DFT results

[SG4] PtTe (R-3m), Cl atom occupying a Te lattice site (Cl_{Te}), substituted fraction x = 1/14 (remark: doubtful: it includes the strain energy of another functional's geometry): substitution energy E_sub = 0.7 eV
[vdW-DF2] Sc2PBi (P6_3/mmc), Sb atom occupying a Bi lattice site (Sb_{Bi}), substituted fraction x = 1/8 (remark: doubtful: it includes the strain energy of another functional's geometry): substitution energy E_sub = -0.5 eV
[r²SCAN+SOC] HfZrCu2Sn4 (P4mm), Sc substituting for Zr, 1 in 4 (remark: doubtful: it includes the strain energy of another functional's geometry): substitution energy E_sub = -0.1 eV
[DFT-HSE06] FeIr4 (C2/m), Al atom occupying a Fe lattice site (Al_{Fe}), substituted fraction x = 1/6 (remark: doubtful: it includes the strain energy of another functional's geometry): substitution energy E_sub = -1.3 eV
[r²SCAN+SOC] L12 Au3Cu, Sn atom occupying an Au lattice site (Sn_{Au}), substituted fraction x = 1/24 (remark: doubtful: it includes the strain energy of another functional's geometry): substitution energy E_sub = 0.2 eV
[DFT-PBEsol] La2Cu4AlSn3 (C222), Zn atom occupying a Sn lattice site (Zn_{Sn}) (4-fold site), substituted fraction x = 1/9: substitution energy E_sub = 0.7 eV
[DFT-r2SCAN] GaAlBN3 (P21), Zn at the B position, 1 in 6: substitution energy E_sub = 4.3 eV
[mBEEF] stannite Cu2HgSnTe4, Zn atom occupying a Cu lattice site (Zn_{Cu}), substituted fraction x = 1/8 (remark: doubtful: it includes the strain energy of another functional's geometry): substitution energy E_sub = -0.2 eV